Computed values

MgCdS2 in P-4m2 by r2SCAN meta-GGA → shear modulus 19 GPa, Young's modulus of elasticity 51 GPa
AlInMgO4 in P2/m, wavelength: 213, thickness: 1000, diameter: 30, bias: 2, gap: HSE06, bands: semilocal by AMSET (on r²SCAN's bands) → μn (photodiode) 182.1 cm2/V·s, photodiode hole mobility μh 12.1 cm2/V·s